First-principles data

Zr2PS2 (R-3m) by r2SCAN+rVV10 → net magnetic moment 0.00 μB per atom
TiAu2 (I4/mmm) by DFT (r2SCAN) → net magnetic moment 0.00 μB per atom
Al4CaBaO8 (Imm2) by hybrid DFT (HSE06) → net magnetic moment 0.00 μB per atom
InBa2O3Cl (P4/nmm) by DFT (r2SCAN) → net magnetic moment 0.00 μB per atom
alpha-V2Cu3O8 (P-1) by r2SCAN+U+rVV10 → net magnetic moment 0.00 μB per atom
Zr3In2Al (P4/mmm) by DFT (r2SCAN) → net magnetic moment 0.00 μB per atom
TiTa5C6 (C2/m) by DFT (r2SCAN) → net magnetic moment 0.00 μB per atom
TiZr3Pb4O12 (I4mm) by hybrid DFT (HSE06) → net magnetic moment 0.00 μB per atom
BaSiTeO6 (P312) by hybrid DFT (HSE06) → net magnetic moment 0.00 μB per atom
CdBa2Se3 (Pnma) by DFT-PBEsol → net magnetic moment 0.00 μB per atom
Ni2CeSi3 (I4/mmm) by DFT (r2SCAN) → net magnetic moment 0.00 μB per atom
Cu3RhMg2 (R-3m) by r2SCAN+rVV10 → net magnetic moment 0.00 μB per atom
Al3Ni7La2 (P2/m) by r2SCAN+rVV10 → net magnetic moment 0.00 μB per atom
SnCu2Tl2Te4 (Fmm2) by DFT (r2SCAN) → net magnetic moment 0.00 μB per atom
Ge4S9 (Pca2_1) by r2SCAN+rVV10 → net magnetic moment 0.00 μB per atom
LiBa3Mg (Pmc21) by DFT-PBEsol → net magnetic moment 0.00 μB per atom
Zn8Ge4Si4BiP15 (P1) by r2SCANh → net magnetic moment 0.00 μB per atom
PuAg2 (Immm) by DFT (r2SCAN) → net magnetic moment 0.00 μB per atom
Ga3Zn3Sc2 (Pmmm) by MS2 → net magnetic moment 0.00 μB per atom
santarosaite (CuB2O4) by DFT (r2SCAN) (remark: the magnetic order is undecided) → net magnetic moment 0.10 μB per atom
Y4Pt3 (R-3) by DFT (r2SCAN) → net magnetic moment 0.00 μB per atom
Ni4HfLi (F-43m) by r2SCAN+rVV10 → net magnetic moment 0.00 μB per atom
Al5Co6Fe (P-3m1) by DFT (r2SCAN) (remark: the magnetic order is undecided) → net magnetic moment 0.00 μB per atom
Sc5S7 (C2/m) by DFT (r2SCAN) → net magnetic moment 0.00 μB per atom